Simulation summary

- TaSn2S5Se, neutral Se-site vacancy (V(Se)) in a sheet, 36-atom host supercell, chemical potentials taken from the elemental phases: PBEsol (remark: doubtful) formation energy E_f 0.85 eV
- GeSi2 [C2/m, no. 12], neutral Si-site vacancy (V(Si)) (next to 2 Ge and 2 Si), -3% biaxial strain in the (001) plane (cubic {311}), 36-atom supercell, Ge-rich conditions: LDA formation energy E_f 2.80 eV
- rhombohedral aluminum carbide [R-3m, no. 166], neutral C-site vacancy (V(C)) (5-fold site), (0001) biaxial strain ε = +1.5%, 49-atom cell, Al-rich limit: PBEsol formation energy E_f 2.64 eV
- SnHfNb2S8 [P3m1, no. 156], neutral Nb interstitial (Nb(i)), 48-atom host supercell, chemical potentials taken from the elemental phases: PBE+D3(BJ) formation energy E_f -1.37 eV
- rosiaite-type strontium metaantimonate, neutral Sb-site vacancy (V(Sb)), 27-atom host supercell, chemical potentials taken from the elemental phases: PBEsol formation energy E_f 13.58 eV
- MgZn2O3 [P3m1], neutral Mg vacancy, under +0.75% of biaxial strain in the (0001) plane ({111} on the underlying cubic axes), 24-atom cell, from the pure elements: PET-OMat-S (machine-learned potential) formation energy E_f 7.85 eV
- WMo2Si6 [C222, no. 21], neutral Mo-site vacancy (V(Mo)), 36-atom host supercell, chemical potentials taken from the elemental phases: r²SCAN+SOC (remark: doubtful: it includes the strain energy of another functional's geometry) formation energy E_f 3.09 eV
- ordered In0.75Ga0.25Se0.75S0.25 [P3m1, no. 156], neutral S-site vacancy (V(S)), 32-atom host supercell, chemical potentials taken from the elemental phases: LDA (remark: doubtful: it includes the strain energy of another functional's geometry) formation energy E_f 2.75 eV
- ordered Sn0.1Si0.4Ge0.5 [I-4, no. 82], neutral Ge-site vacancy (V(Ge)) (next to 4 Si), 40-atom host supercell, chemical potentials taken from the elemental phases: PBEsol formation energy E_f 3.41 eV
- Ti3MoSi4 [Pmmm, no. 47], neutral Mo on the Ti site (Mo(Ti)) (site 3 of 3), -1.5% biaxial strain in the (010) plane of the ordered structure, 32-atom supercell, referenced to the pure elements: PET-MAD-S 1.6 (machine-learned potential) formation energy E_f 1.23 eV
- MgCdZnO3 [P3m1], neutral Zn vacancy, 24-atom cell, from the pure elements: AM05 (remark: doubtful: it includes the strain energy of another functional's geometry) formation energy E_f 5.61 eV
- spinel CdCr2Se4 [Fd-3m], neutral Cr vacancy, 28-atom cell, from the pure elements: LDA (remark: doubtful: it includes the strain energy of another functional's geometry) formation energy E_f 2.85 eV
- Ag2TaNbO6 [R-3], neutral Ta-on-Nb antisite, 40-atom cell, from the pure elements: PET-OMat-S (machine-learned potential) formation energy E_f -1.20 eV
- IrPdGe [P4/nmm], neutral Pd-on-Ir antisite, 24-atom cell, from the pure elements: PBE formation energy E_f -0.81 eV
- ordered Sn0.5Si0.5C [P63mc, no. 186], neutral Si-site vacancy (V(Si)), 32-atom host supercell, chemical potentials taken from the elemental phases: PET-OMat-S (machine-learned potential) (remark: doubtful: the cell, or its vacuum, may be too small for this result) formation energy E_f 5.69 eV
- Cd2ZnSe2Te [Cm, no. 8], neutral Se-site vacancy (V(Se)) (next to 2 Cd and 2 Zn), 36-atom host supercell, chemical potentials taken from the elemental phases: PBE (remark: doubtful: it includes the strain energy of another functional's geometry) formation energy E_f 2.23 eV
- zinc-blende ZnS, neutral interstitial O atom (O(i)), 32-atom host supercell, S-rich regime: PBEsol formation energy E_f 0.21 eV
- ordered TiGe0.25Si1.75 [C2, no. 5], neutral Ge on the Si site (Ge(Si)) (site 4 of 5), 24-atom host supercell, chemical potentials taken from the elemental phases: r2SCAN formation energy E_f 0.32 eV
- RuO2 [P42/mnm], neutral C interstitial, 24-atom cell, O-rich: PBEsol formation energy E_f 3.37 eV
- tin dioxide [P3221, no. 154], neutral O-site vacancy (V(O)), 27-atom host supercell, Sn-rich regime: PBEsol formation energy E_f 0.08 eV
- Ge2Sb4SeTe7 [P1], neutral Se-on-Ge antisite (site 2 of 2), 28-atom cell, from the pure elements: vdW-DF-cx (remark: doubtful: it includes the strain energy of another functional's geometry) formation energy E_f 0.95 eV
- AgCoAl [I4mm, no. 107], neutral Co-site vacancy (V(Co)), 27-atom host supercell, chemical potentials taken from the elemental phases: PBEsol formation energy E_f 0.43 eV
- Zr3Si3N8 [R3, no. 146], neutral N-site vacancy (V(N)) (next to 2 Si), 28-atom host supercell, chemical potentials taken from the elemental phases: r2SCAN formation energy E_f 3.85 eV
- ordered FeSi0.75Ge0.25 [R3, no. 146], neutral Fe on the Si site (Fe(Si)), 32-atom host supercell, chemical potentials taken from the elemental phases: MACE-MPA-0+D3(BJ) (machine-learned potential) formation energy E_f 1.92 eV
- ScCuOTe [Pmm2, no. 25], neutral Cu interstitial (Cu(i)), 32-atom host supercell, chemical potentials taken from the elemental phases: PBE formation energy E_f 0.53 eV
- ordered Hf0.5Zr0.5O2 [P-4m2, no. 115], neutral Hf on the Zr site (Hf(Zr)), 24-atom host supercell, chemical potentials taken from the elemental phases: LDA (remark: doubtful: it includes the strain energy of another functional's geometry) formation energy E_f -0.43 eV
- ScAgGe [P31m, no. 157], neutral Sc interstitial (Sc(i)), 27-atom host supercell, chemical potentials taken from the elemental phases: r²SCAN+D3(BJ)-ATM (remark: doubtful: it includes the strain energy of another functional's geometry) formation energy E_f 2.92 eV
- ordered In0.4Al0.6P0.4As0.6 [Cm, no. 8], neutral As on the In site (As(In)) (next to 3 As and 1 P), 30-atom host supercell, chemical potentials taken from the elemental phases: PET-OMat-S (machine-learned potential) formation energy E_f 1.33 eV
- Mo4SSe7 [P3m1], neutral Mo vacancy (site 4 of 4), 36-atom cell, from the pure elements: r²SCAN+D3(BJ) formation energy E_f 5.88 eV
- CsTeSeO6 [Imma, no. 74], neutral Cs-site vacancy (V(Cs)), 36-atom host supercell, chemical potentials taken from the elemental phases: PBEsol (remark: doubtful: it includes the strain energy of another functional's geometry) formation energy E_f 5.02 eV
- Ga4PSb3 [Amm2], neutral H interstitial, 32-atom cell, from the pure elements: LAK (remark: doubtful: it includes the strain energy of another functional's geometry) formation energy E_f 1.57 eV
- ordered Sn0.25Si0.25Ge0.5 [Pm, no. 6], neutral Ge-site vacancy (V(Ge)) (site 1 of 6), 24-atom host supercell, chemical potentials taken from the elemental phases: PW91 (remark: doubtful: it includes the strain energy of another functional's geometry) formation energy E_f 0.83 eV